a-HfAl2O5, reaction Hf-O + NH3 → Hf-NH2 + H-O of one molecule with one Hf-O bond, product, typical 2 Å bond, attacked Hf [7 O], leaving O [1 Al, 2 Hf, 103° and 121° to the bond]
functional: r²SCAN+rVV10
remark: a learned potential made the glass; other bonds change too; the attacked bond doesn't fully break
Bader charge of the attacked Hf: 2.61 e
Bader charge of the leaving O: -1.43 e
Bader charge of the molecule's N: -1.51 e
Bader charge of the transferred H: 0.64 e